DFT results

Experiment gives BaS (Fm-3m) a bulk modulus of 55.1 GPa (diamond-anvil powder XRD).
Q: What does PBEsol give for rock-salt barium sulphide (#225)?
A: The bulk modulus B0 is 47 GPa.

Task: estimate the LDA result for α-magnesium dihydride (+2.25% shear strain between [001] and [100]).
Answer: computed energy gap 3.3 eV

Q: What does PBEsol give for ZnSiN2 (R3m)?
A: The softest optical mode frequency at q = 0 (negative if unstable) is 163.4 cm⁻¹.

Task: estimate the r2SCAN result for TaV2 Laves phase (#227).
Answer: enthalpy of formation -0.1 eV per atom

Q: What does SCAN give for potassium tetrabromopalladate (#123)?
A: The me* is 0.79 m₀.

Q: What does Stillinger-Weber (force field) give for cubic zinc(II) selenide (+1.6% biaxial strain in the (001) plane)?
A: The energy relative to the unstrained structure is 3.415 meV atom⁻¹ and the avg. in-plane stress (+ = tension) is 1.526 GPa.

Q: What does PW91 give for TaNbSi (#156)?
A: The V/N is 18 A^3/atom.

Q: What does mBJ give for AlBNAs (R3m) (at 6 GPa)?
A: The computed energy gap is 1.1 eV.

Task: estimate the PBEsol result for WC-type tantalum monocarbide (#187).
Answer: resistivity–mean free path product in the basal plane 5.961 10⁻¹⁶ Ω m² and ρλ product along [001] 9.839 10⁻¹⁶ Ω m²

Task: estimate the Stillinger-Weber (force field) result for zinc-blende CdTe (F-43m) (+1.5% biaxial strain in the (111) plane).
Answer: energy relative to the unstrained structure 2.729 meV atom⁻¹ and avg. in-plane stress (+ = tension) 0.832 GPa

Task: estimate the PBEsol result for L12 LaTl3 (#221).
Answer: bulk modulus B0 55 GPa

Q: What does PBEsol give for TiOs (Pm-3m) (on the lattice of HfOs)?
A: The bulk modulus B0 is 125 GPa.